| Formula | Symmetry | System | Theory | Remark | Result |
|---|---|---|---|---|---|
| La-Y-Al compound LaYAl$_{2}$ | No. 225 | Pb$_\text{Al}$ center, substitution level 1/16 | r2SCAN+rVV10 | - | density of states within about 0.4 eV of the Fermi level 0.416 states/eV per atom |
| MgHg$_{3}$SeTe$_{3}$ | No. 160 | As$_\text{Te}$ center (next to 1 Hg and 3 Mg), substitution level 1/12 | HSE | doubtful: it includes the strain energy of another functional's geometry | substitution energy 1.76 eV |